{"formula": "pseudomorphic Cu on Au(110)", "xc": "rev-vdW-DF2", "remark": "the same calculation in r2SCAN+rVV10 missed its lab check on wetting; two layers have merged into one denser, buckled layer; a form with a torn or sheared substrate is lower", "incremental formation energy per atom of layer 2 vs. unstrained bulk metal [eV]": 0.42}